{"formula": "methylated a-SiO₂ representing SiOCH, with surface densities of 2.8 nm⁻² for Si-CH₃ and 1.4 nm⁻² for OH", "case": "reaction O-H* + SiH3(NiPr2) → O-SiH2(NiPr2)* + H2 (SiH3(NiPr2) = (diisopropylamino)silane), in-plane cell area 1.45 nm²", "xc": "r2SCAN+rVV10", "remark": "one patch of a glass that a learned potential made; the slab may have a lower form", "H-H separation at the saddle point (bond formed in the reaction) [Å]": 1.17, "Si–O separation at the saddle point for the bond that forms [Å]": 1.93, "dTS(O–H) of the bond cleaved in the reaction [Å]": 1.10, "dTS(Si–H) of the bond cleaved in the reaction [Å]": 1.68, "lower bound on the imaginary frequency along the reaction coordinate at the transition state [1/cm]": 964}
{"formula": "dimerized (100) face of Si₀.₅Ge₀.₅ (2×1 reconstruction, every dimer atom singly H-terminated)", "case": "reaction Ge-H* + SiH4 → Ge-SiH3* + H2, in-plane cell area 1.22 nm²", "xc": "r2SCAN+rVV10", "remark": "one random arrangement of the alloy", "H-H separation at the saddle point (bond formed in the reaction) [Å]": 0.80, "Si–Ge separation at the saddle point for the bond that forms [Å]": 3.75, "dTS(Ge–H) of the bond cleaved in the reaction [Å]": 2.36, "dTS(Si–H) of the bond cleaved in the reaction [Å]": 2.02, "lower bound on the imaginary frequency along the reaction coordinate at the transition state [1/cm]": 330, "zero-point vibrational energy (ZPVE) correction to the transition-state energy vs separated reactants [eV]": 0.02}
{"formula": "silicon (100) surface, 2×1 dimer reconstruction, with one hydrogen atom on each dimer atom", "case": "reaction Si-H* + AsH3 → Si-AsH2* + H2, in-plane cell area 1.18 nm²", "xc": "r2SCAN+rVV10", "H-H separation at the saddle point (bond formed in the reaction) [Å]": 0.99, "As–Si separation at the saddle point for the bond that forms [Å]": 2.82, "dTS(Si–H) of the bond cleaved in the reaction [Å]": 1.79, "dTS(As–H) of the bond cleaved in the reaction [Å]": 1.78, "lower bound on the imaginary frequency along the reaction coordinate at the transition state [1/cm]": 1072}
{"formula": "H-covered GaN(0001)", "case": "reaction NH3(g) + H* → NH2* + H2(g) (exchange with a surface group; the molecule's H atom bonds to the surface group's H atom, and the rest of the molecule stays on the surface) at a surface Ga atom, H on three top atoms in four, 1.05 nm² cell", "xc": "r2SCAN+rVV10", "R(H-H) in the transition-state geometry, new bond [Å]": 0.75, "TS bond length of the N–H bond that is cleaved [Å]": 2.59, "TS bond length of the Ga–H bond that is cleaved [Å]": 2.57, "lower-bound estimate of the transition structure's imaginary frequency [1/cm]": 121}